Co21PdAl17Te2 (space group I4mm)
functional: DFT (r2SCAN)
crystal density: 6.77 g cm⁻³
formation energy with respect to competing phases: 47 meV per atom
cohesive energy of the solid: 4.55 eV atom⁻¹
density of states at the Fermi level: 0.27 per eV per atom

FeCoGe2 (space group P21)
functional: DFT (r2SCAN)
crystal density: 8.67 g cm⁻³
formation energy with respect to competing phases: 151 meV per atom
cohesive energy of the solid: 4.25 eV atom⁻¹
density of states at the Fermi level: 0.43 per eV per atom

tetragonal K$_3$Ga$_7$Ge$_3$ (space group P4/nmm, no. 129)
functional: r²SCAN+rVV10
crystal density: 4.75 g cm⁻³
formation energy with respect to competing phases: 27 meV per atom
cohesive energy of the solid: 2.99 eV atom⁻¹
density of states at the Fermi level: 0.25 per eV per atom

CuTaO3 (space group C2/m)
functional: DFT (r2SCAN)
crystal density: 7.07 g cm⁻³
formation energy with respect to competing phases: 42 meV per atom
cohesive energy of the solid: 6.35 eV atom⁻¹

cubic Ti$_{17}$Ru$_{31}$Ge$_{16}$ (space group I$\bar{4}$3m, no. 217)
functional: DFT (r2SCAN)
crystal density: 9.59 g cm⁻³
formation energy with respect to competing phases: 20 meV per atom
cohesive energy of the solid: 6.01 eV atom⁻¹
density of states at the Fermi level: 0.09 per eV per atom

CsTi4Ru4Os6Al4As2 (space group I4/mmm)
functional: DFT (r2SCAN)
crystal density: 10.01 g cm⁻³
formation energy with respect to competing phases: 65 meV per atom
cohesive energy of the solid: 6.00 eV atom⁻¹
density of states at the Fermi level: 0.42 per eV per atom

monoclinic Mg$_9$V$_2$O$_{12}$ (space group C2/m, no. 12)
functional: r²SCAN+U
crystal density: 3.85 g cm⁻³
formation energy with respect to competing phases: 40 meV per atom

CaH3IO6 (space group R3)
functional: r²SCAN+rVV10
crystal density: 3.52 g cm⁻³
formation energy with respect to competing phases: 58 meV per atom
cohesive energy of the solid: 3.74 eV atom⁻¹

monoclinic MgZn$_7$O$_8$ (space group Cm, no. 8)
functional: hybrid DFT (HSE06)
crystal density: 5.31 g cm⁻³
formation energy with respect to competing phases: 9 meV per atom

cubic Zr$_3$Ni$_2$Zn (space group Fd$\bar{3}$m, no. 227)
functional: DFT (r2SCAN)
crystal density: 7.51 g cm⁻³
formation energy with respect to competing phases: 119 meV per atom
cohesive energy of the solid: 4.93 eV atom⁻¹
density of states at the Fermi level: 1.07 per eV per atom

Bi₂Li₂RbSbSe₃Te₃ (space group No. 156), no spin
functional: r²SCAN+rVV10
crystal density: 6.03 g cm⁻³
cohesive energy of the solid: 2.98 eV atom⁻¹

AgIn3TeSe4 (space group P1)
functional: r²SCAN+rVV10
crystal density: 5.66 g cm⁻³
formation energy with respect to competing phases: 11 meV per atom
cohesive energy of the solid: 3.26 eV atom⁻¹

Sm5Ag8In3 (space group Pm-3m)
functional: DFT (r2SCAN)
crystal density: 8.96 g cm⁻³
formation energy with respect to competing phases: 92 meV per atom
density of states at the Fermi level: 0.73 per eV per atom

half-Heusler TiPtSn
functional: DFT (r2SCAN)
crystal density: 10.14 g cm⁻³
formation energy with respect to competing phases: -259 meV per atom
cohesive energy of the solid: 5.48 eV atom⁻¹

monoclinic Ba$_{21}$P$_4$S$_{14}$ (space group C2/m, no. 12), no spin
functional: r²SCAN+rVV10
crystal density: 3.99 g cm⁻³
cohesive energy of the solid: 4.72 eV atom⁻¹
density of states at the Fermi level: 0.093 per eV per atom

cubic LiTl$_8$YCu$_6$F$_{24}$ (space group Pm$\bar{3}$, no. 200)
functional: DFT (r2SCAN)
crystal density: 7.31 g cm⁻³
formation energy with respect to competing phases: 18 meV per atom
cohesive energy of the solid: 3.88 eV atom⁻¹